Computed values

When the (10-10) facet of Be2GaTi3 in #164 (14.6 Å film) is calculated with GGA-PBEsol, the average DOS within approximately ±0.2 eV of the Fermi level is 0.987 states/eV per atom. When the (110) facet of BeCo2Si in #225 (3.8 Å film) is calculated with GGA-PBEsol, the average DOS within approximately ±0.2 eV of the Fermi level is 0.943 states/eV per atom. We ran r²SCAN+rVV10 on SrNi2Ge2 in #139 and found that its average DOS within approximately ±0.2 eV of the Fermi level is 0.597 states/eV per atom. We ran DFT-LDA on the (001) facet of face-centered cubic aluminum (8.1 Å film) and found that its average DOS within approximately ±0.2 eV of the Fermi level is 0.432 states/eV per atom. We ran GGA-PBE on the (010) facet of B27 titanium monosilicide (7.3 Å film) and found that its average DOS within approximately ±0.2 eV of the Fermi level is 0.687 states/eV per atom. We ran GGA-PBE on TiIrSi2 in P21/m and found that its average DOS within approximately ±0.2 eV of the Fermi level is 0.540 states/eV per atom. When the (10-10) surface of ZrTa2C3 in P-3m1 (11.0 Å film) is calculated with vdW-DF-cx, the average DOS within approximately ±0.2 eV of the Fermi level is 0.272 states/eV per atom. We ran GGA-PBEsol on AgAuPdSn in #31 and found that its average DOS within approximately ±0.2 eV of the Fermi level is 0.411 states/eV per atom.